First-principles data

r²SCAN predicts that Ag in the core of the Σ5 (001) CSL twist boundary in bcc Mo (1.01 solutes per nm² of boundary) (remark: this method missed its lab check) has a segregation energy from its most stable site in bulk Mo (negative if bound) (most stable site) of -0.98 eV.